{"formula": "hydroxylated rutile SnO2(110) with 4.7 terminal and 4.7 bridging OH groups per nm²", "case": "reaction (O)2Sn(NMe2)2* + H2O → (O)2Sn(NMe2)(OH)* + HNMe2 (co-reactant's ligand exchange; following O-H* + Sn(NMe2)4 → O-Sn(NMe2)3* + HNMe2 and then O-H* + O-Sn(NMe2)3* → (O)2Sn(NMe2)2* + HNMe2; the grafted Sn is bonded to two O of the surface), 1.29 nm² supercell", "xc": "r²SCAN+rVV10", "remark": "sensitive to the slab's thickness; the starting fragment isn't quite the equation's", "zero-point energy correction to the activation energy from the adsorbed state [eV]": -0.12, "ZPE correction to the transition state energy, referenced to the separated reactants [eV]": 0.01, "ZPE shift of the initial-state adsorption energy (before reaction) [eV]": 0.13, "zero-point energy correction to the reaction energy from the separated reactants to the separated products [eV]": 0.05}
{"formula": "aqueous [GaF(H2O)5]²⁺", "case": "octahedral, singlet", "xc": "ωB97M-V/SMD//B3LYP-D4 with no outer waters", "E_HOMO [eV]": -12.729, "LUMO energy level (E_LUMO, potentially a diffuse state) [eV]": 0.153, "gas-to-solution transfer energy (continuum solvent model) [kJ/mol]": -1029.3, "dipole moment about the center of mass [D]": 10.95}
{"formula": "unsupported (112) nanosheet comprising 8 cationic layers of t-Hf0.5Zr0.5O2 (P42/nmc)", "case": "indexed with a = 3.6 Å, b = 3.6 Å, c = 5.2 Å, alternating Hf/Zr planes, -1.5% in-plane biaxial strain, unpassivated", "xc": "r²SCAN+rVV10", "remark": "not checked against measurements", "d_1,2 (cation layers numbered from the higher-E_vac surface) [Å]": 1.565, "d_2,3 (cation layers numbered from the higher-E_vac surface) [Å]": 1.968, "d_3,4 (cation layers numbered from the higher-E_vac surface) [Å]": 1.851, "d_4,5 (cation layers numbered from the higher-E_vac surface) [Å]": 1.812, "d_5,6 (cation layers numbered from the higher-E_vac surface) [Å]": 1.867, "d_6,7 (cation layers numbered from the higher-E_vac surface) [Å]": 1.955}
{"formula": "gas-phase electron-impact dissociative ionization e + NCl2Br → NClBr⁺ + Cl + 2e", "xc": "PBE0-D3(BJ)//ωB97X-D3(BJ)", "remark": "not checked against measurements", "reaction threshold energy from thermochemistry at 0 K [eV]": 11.29}